Simulation summary

monoclinic Mo₃NbW₂ (C2/m, no. 12), (010)-plane biaxial strain: -0.8% by r²SCAN => density of states within about 0.2 eV of the Fermi level 0.433 states/eV per atom, energy relative to the unstrained cell 3.019 meV/atom, mean in-plane stress, positive in tension -3.818 GPa
tetragonal Ga₂LaO₆Y (P4/mmm, no. 123), under 6 GPa by PBEsol => volume 10.9 Å³/atom
hexagonal Sn₃Zr₅ (P6₃/mcm, no. 193) by BLYP => density of states within about 0.4 eV of the Fermi level 0.736 states/eV per atom
SbInSe2Te, sheet by r2SCAN+D3(BJ) => work function 5.69 eV
Ca5Ni2VO10 (I4/mmm) by PBE+U => lattice constant a 5.145 Å, lattice constant c 16.89 Å
orthorhombic C₄HfY (Pmmm, no. 47), (001)-plane biaxial strain: -0.5% by PET-OMat-S (machine-learned potential) => energy relative to the unstrained cell 0.910 meV/atom, mean in-plane stress, positive in tension -2.831 GPa
monoclinic GePtSi₃Ti₃ (Pm, no. 6) by r²SCAN => theoretical band gap 0.00 eV
rhombohedral Al₁₀MoNb (R3̄, no. 148), -1% uniaxial strain parallel to [0001] by PBEsol => lattice constant a 4.976 Å, lattice constant c 26.06 Å, density 4.090 g/cm³, mean distance to the nearest neighbour 2.699 Å, shortest distance from Al to its first shell of neighbours 2.691 Å, longest distance from Al to its first shell of neighbours 2.965 Å